Computed values

compound	space group	functional	result
BaNi2Rh	R-3m	r²SCAN	largest sphere-integrated spin magnetic moment 0.30 Bohr magnetons
CaLaAuTe3	P21/m	r2SCAN+rVV10	hole effective mass along b 0.19 m0; hole mass 5° off the a-axis 1.6 m0; effective hole mass along a direction tilted 5° from the normal to the a–b plane 12 m0
Cu3Ru4O12	Im-3	r2SCAN+U	intraband plasma frequency 2.98 eV; Fermi-surface rms average of vF 3.80 ×10⁵ m/s; interconnect figure of merit ρλ 21.8 ×10⁻¹⁶ Ω m²; spin polarization P of the electric current -100 %
SrZnSb	C2/m	r2SCAN+rVV10	average Bader charge of Sr 1.39 e; average Bader charge of Zn -0.06 e; average Bader charge of Sb -1.33 e
Fe3Ge2	R-3m	r²SCAN	ρλ along the worst axis 51.3 ×10⁻¹⁶ Ω m²
Zn2Ge2As3P	C2	r²SCAN	B/G ratio 1.57; vl 5.17 km s⁻¹; transverse speed of sound 3.04 km s⁻¹; mean sound velocity vm 3.36 km s⁻¹; θD 358 K; κL,min 0.80 W m⁻¹ K⁻¹
YBi(PO4)2	I-4m2	r2SCAN shifted to the HSE06 gap+SOC	direct absorption onset at α = 1 μm⁻¹ 5.05 eV; theoretical blueshift of the absorption onset from the bandgap 0.07 eV; direct absorption onset at α = 10 μm⁻¹ 5.16 eV; direct absorption coefficient at 589 nm 0.00 per μm; ideal PCE at 0.5 μm absorber thickness (direct transitions only) 0.0 %
Rb2CdZn2Se4	C2/m	r2SCAN+rVV10	ΔEf -1.04 eV/atom